anatase TiO2 (I41/amd) with Ce at 6.25% of the Ti positions and a dopant density of 1.8 × 10²¹ /cm³ (periodically repeated neutral dopants, lattice constants fixed at the undoped r2SCAN values, no SOC) was studied in r2SCAN (remark: the same calculation in HSE06 missed its lab check; other states lie between the host-like edges), where its calculated doping-induced change in the separation of the host-like conduction and valence band edges equals 0.058 eV.
c-BN:Si (F-43m) with Si_N on 1.56% of N sites, 1.3×10²¹ cm⁻³ (neutral impurities periodically arranged on sites of 3m symmetry, undoped crystal's r2SCAN cell dimensions, no spin-orbit interaction) was studied in LAK on r²SCAN geometries (remark: not checked against measurements; another form is close in energy, and other methods may prefer it; other states lie between the host-like edges), where its calculated doping-induced change in the separation of the host-like conduction and valence band edges equals 0.166 eV.
Si3Ge (space group P-4m2) in which Bi replaces 3.12% of the Ge atoms (3.8×10²⁰ cm⁻³) (ordered-alloy model without spin-orbit coupling, periodic arrangement of neutral dopant atoms, undoped bulk r2SCAN cell dimensions) was studied in HSE06 on r²SCAN geometries (remark: this method missed its lab check), where its calculated doping-induced change in the separation of the host-like conduction and valence band edges equals -0.145 eV.
Sn-doped InSb (F-43m, 9.0×10²⁰ cm⁻³, 6.25% of In sites substituted) (non-SOC calculation, ordered array of charge-neutral dopants, undoped r2SCAN+rVV10 cell parameters) was studied in LAK on r²SCAN geometries (remark: the same calculation in HSE06 missed its lab check), where its calculated doping-induced change in the separation of the host-like conduction and valence band edges equals -0.119 eV.
Within r2SCAN, cubic ZnS (F-43m) with Al at 3.12% of the Zn positions and a dopant density of 8.0 × 10²⁰ /cm³ (periodically repeated neutral dopants, lattice constants fixed at the undoped r2SCAN values, no SOC) (remark: the same calculation in HSE06 missed its lab check) is found to have a calculated doping-induced change in the separation of the host-like conduction and valence band edges of 0.008 eV.
heavily zinc-doped InAlP2 (P-4m2) with 12.5% indium-site substitution (1.4×10²¹ cm⁻³) (ordered-alloy model without spin-orbit coupling, periodic arrangement of neutral dopant atoms, undoped bulk r2SCAN cell dimensions) was studied in TASK on r²SCAN geometries (remark: the same calculation in HSE06 missed its lab check; the band edge that is followed isn't the host's outermost in this method), where its calculated doping-induced change in the separation of the host-like conduction and valence band edges equals -0.006 eV.
Within r2SCAN, Be-doped SiGe (F-43m, 7.3×10²⁰ cm⁻³, 3.12% of Si sites substituted) (ordered-alloy model without spin-orbit coupling, periodic arrangement of neutral dopant atoms, undoped bulk r2SCAN cell dimensions) (remark: the same calculation in HSE06 missed its lab check) is found to have a calculated doping-induced change in the separation of the host-like conduction and valence band edges of -0.082 eV.
InN:O (P63mc, [O] = 2.0×10²¹ cm⁻³, 6.25% of N sites) (periodically repeated neutral dopants, lattice constants fixed at the undoped r2SCAN values, no SOC) was studied in TASK on r²SCAN geometries (remark: the same calculation in HSE06 missed its lab check), where its calculated doping-induced change in the separation of the host-like conduction and valence band edges equals -0.220 eV.
Within HSE06 on r²SCAN geometries, c-SrTiO3:Ta (Pm-3m) with Ta_Ti on 6.25% of Ti sites, 1.0×10²¹ cm⁻³ (periodically repeated neutral dopants, lattice constants fixed at the undoped r2SCAN values, no SOC) (remark: this method missed its lab check; forms that distort the whole host were lower) is found to have a calculated doping-induced change in the separation of the host-like conduction and valence band edges of 0.090 eV.
Within HSE06 on r²SCAN geometries, GaN (P63mc) with Sc on 2.78% of the Ga sites (1.2×10²¹ cm⁻³) (periodic array of neutral dopants, at the undoped r2SCAN lattice, no spin-orbit coupling) (remark: this method missed its lab check) is found to have a calculated doping-induced change in the separation of the host-like conduction and valence band edges of 0.106 eV.
Within TASK on r²SCAN geometries, heavily phosphorus-doped β-Ga2O3 (C2/m) with dopants occupying 8.33% of the gallium sites (3.2×10²¹ atoms/cm³) (neutral impurity under periodic boundary conditions, site surrounded by 4 O, site-symmetry group m (C_s), cell held at the undoped r2SCAN lattice, without spin-orbit coupling) (remark: not checked against measurements; another form is close in energy, and other methods may prefer it; other states lie between the host-like edges) is found to have a calculated doping-induced change in the separation of the host-like conduction and valence band edges of 0.512 eV.
GaP (F-43m) with Ge on 3.12% of the P sites (7.7×10²⁰ cm⁻³) (periodic array of neutral dopants, at the undoped r2SCAN lattice, no spin-orbit coupling) was studied in TASK on r²SCAN geometries (remark: the same calculation in HSE06 missed its lab check), where its calculated doping-induced change in the separation of the host-like conduction and valence band edges equals -0.167 eV.
Within HSE06 on r²SCAN geometries, AlN (P63mc) with S on 2.78% of the N sites (1.3×10²¹ cm⁻³) (periodic array of neutral dopants, at the undoped r2SCAN lattice, site symmetry m, no spin-orbit coupling) (remark: not checked against measurements; other states lie between the host-like edges) is found to have a calculated doping-induced change in the separation of the host-like conduction and valence band edges of 0.061 eV and a calculated E_LUMO − E_HOMO of the doped cell over the sampled k-points of 1.270 eV.
anatase TiO2 (I41/amd) with H on 3.12% of the O sites (1.8×10²¹ cm⁻³) (periodic array of neutral dopants, at the undoped r2SCAN lattice, no spin-orbit coupling) was studied in r2SCAN (remark: the same calculation in HSE06 missed its lab check), where its calculated doping-induced change in the separation of the host-like conduction and valence band edges equals 0.168 eV.
anatase TiO2 (I41/amd) with Hf at 6.25% of the Ti positions and a dopant density of 1.8 × 10²¹ /cm³ (periodically repeated neutral dopants, lattice constants fixed at the undoped r2SCAN values, no SOC) was studied in HSE06 on r²SCAN geometries (remark: this method missed its lab check), where its calculated doping-induced change in the separation of the host-like conduction and valence band edges equals 0.060 eV.
InGaZnO4 (space group R3m) with 4% Ta substitution on the In sublattice (4.9×10²⁰ cm⁻³) (periodically doped crystal, Ga and Zn segregated by layer, neutral dopants, cell held at the pristine r2SCAN size and shape, no spin-orbit interaction) was studied in LAK on r²SCAN geometries (remark: the same calculation in HSE06 missed its lab check), where its calculated doping-induced change in the separation of the host-like conduction and valence band edges equals -0.019 eV.